At the LDA on r²SCAN+rVV10 geometries level, a free-standing (010) slab of monoclinic (P21/c) ZrO2 with 6 cation layers (1 NH3 adsorbed on each surface per 27 Å² cell) (remark: not checked against measurements) shows a surface formation energy (mean of both faces, relative to the crystal and free NH3 at 0 K) of 0.88 J m⁻², a formation energy relative to monoclinic P21/c bulk and gas-phase NH3 at 0 K of 243.8 meV per cation and an integral adsorption energy per NH3, starting from the uncovered film (negative for exothermic uptake) of -1.180 eV.

According to PBEsol on r²SCAN+rVV10 geometries, an unsupported 8-cation-layer (011) slab cleaved from ferroelectric o-Hf0.5Zr0.5O2 (Pca21) (polar axis c, Hf and Zr in alternate planes, in-plane lattice relaxed, with areas as cut, with 1 × (OH⁻ added on the positive face and H⁺ added on the negative face) per 37 Å² cell) (remark: not checked against measurements) has a surface formation energy (mean of both faces, relative to the crystal and free H2O at 0 K) of 1.05 J m⁻², a formation energy relative to monoclinic P21/c bulk and gas-phase H2O at 0 K of 361.2 meV per cation and a parent bulk phase energy with the monoclinic (P21/c) bulk set to zero of 55.2 meV per cation.

At the one-shot HSE06 on r²SCAN+rVV10 orbitals and geometries level, a free-standing (001) film of 6 cation layers cut from β (C2/m) Ga2O3 (indexed on a 12.2 × 3.0 × 5.8 Å cell, 2×1 cell, with 2 × (O replaced by NH) on each face per 37 Å² cell) (remark: not checked against measurements) shows a surface formation energy (mean of both faces, relative to the crystal and free NH3 and H2O at 0 K) of 1.68 J m⁻², an energy relative to the bulk β (C2/m) phase and free NH3 and H2O at 0 K of 324.6 meV per cation and a total-energy change per substitution of NH for O on the bare film, with uptake of NH3 and release of H2O (negative when energetically favoured) of 0.265 eV.

According to one-shot HSE06 on r²SCAN+rVV10 orbitals and geometries, a freestanding (010)-oriented antipolar Pbca HfO2 thin film with a thickness of 6 cation layers (hkl relative to a 10.0 Å × 5.2 Å × 5.0 Å cell, unpassivated) (remark: not checked against measurements) has a surface formation energy (mean of both faces) of 1.76 J m⁻², a ΔE_tot w.r.t. the bulk P21/c phase of 517.4 meV per cation and a parent bulk phase energy with the monoclinic (P21/c) bulk set to zero of 56.9 meV per cation.

At the r²SCAN+rVV10//rev-vdW-DF2 level, a (10-12)-oriented Ni2Al3 surface [P-3m1] (outer planes as cut: AlNi/Al/AlNi/AlNi at depths of 0.0/0.7/1.5/2.0 Å, axes: 4.0 × 4.0 × 4.9 Å) (remark: not checked against measurements) shows a surface formation energy of 2.62 J m⁻².

At the RPBE//rev-vdW-DF2 level, a (111)-oriented Mo3Si surface [Pm-3n] (outer planes as cut: Mo3/Si/Mo3/Si at depths of 0.0/0.7/1.4/2.1 Å) (remark: not checked against measurements) shows a surface formation energy (at mid-range chemical potentials) of 2.88 J m⁻².

At the LDA on r²SCAN+rVV10 geometries level, a freestanding (010)-oriented brookite (Pbca) TiO2 film 4 cation layers thick (hkl relative to a 9.2 Å × 5.4 Å × 5.1 Å cell, unpassivated) (remark: not checked against measurements) shows a surface formation energy (mean of both faces) of 1.18 J m⁻² and a magnitude of the vacuum-level step across the film of 0.00 eV.

At the RPBE//rev-vdW-DF2 level, a (0001)-oriented VSi2 surface [P6_222] (remark: not checked against measurements) shows a surface formation energy of 1.90 J m⁻².

At the rev-vdW-DF2 level, the (103) surface of ZrAl3 [I4/mmm] (outer planes as cut: Al/Al/Al/Al at depths of 0.0/0.4/0.8/1.2 Å, number 1 by rising energy of 2 such terminations, which differ deeper down, axes: 4.0 × 4.0 × 17.3 Å) (remark: not checked against measurements) shows a surface formation energy (at mid-range chemical potentials) of 1.63 J m⁻², a surface formation energy (Al-poor limit) of 1.80 J m⁻² and a surface formation energy (Al-rich limit) of 1.45 J m⁻².

According to r²SCAN+rVV10//rev-vdW-DF2, the (011) surface of Ni2Si [Pnma] (outer planes as cut: Ni2/Ni2/Si2/Si2 at depths of 0.0/0.9/1.0/1.9 Å, axes: 5.0 × 3.7 × 7.0 Å) (remark: not checked against measurements) has a surface formation energy of 2.73 J m⁻².

According to r²SCAN on r²SCAN+rVV10 geometries, the 8-cation-layer free-standing (001) slab of α-PbO2-structured GeO2 (Pbcn) (hkl relative to a 4.3 Å × 5.3 Å × 4.8 Å cell, unpassivated) (remark: not checked against measurements) has a surface formation energy (mean of both faces) of 1.57 J m⁻², a ΔE vs. bulk rutile (P42/mnm) of 389.8 meV per cation, a parent-crystal energy referenced to the bulk P42/mnm rutile phase of 108.8 meV per cation and a magnitude of the vacuum-level step across the film of 0.00 eV.

According to RPBE//rev-vdW-DF2, the (012) surface of Rh2Si [Pnma] (outer planes as cut: Rh/Rh/Rh/Rh at depths of 0.0/0.1/0.7/0.8 Å, axes: 5.5 × 3.9 × 7.4 Å) (remark: not checked against measurements) has a surface formation energy (at mid-range chemical potentials) of 2.08 J m⁻².

According to RPBE on rescaled PBEsol geometries, a (301)-oriented Rh surface [Fm-3m] (miscut from (100), without reconstruction) (remark: not checked against measurements) has a surface formation energy of 2.29 J m⁻².

According to r²SCAN+rVV10, a free-standing (0001) film of 5 cation layers cut from layered hexagonal (P63/mmc) GaN (indexed on a 3.3 × 3.3 × 4.7 Å cell, bare) (remark: not checked against measurements) has a surface formation energy (mean of both faces) of 0.64 J m⁻², a total energy with respect to the bulk wurtzite structure (space group P63mc) of 643.1 meV per cation, an energy of the crystal that it was cut from relative to the bulk wurtzite (P63mc) phase of 491.3 meV per cation and a magnitude of the vacuum-level step across the film of 0.02 eV.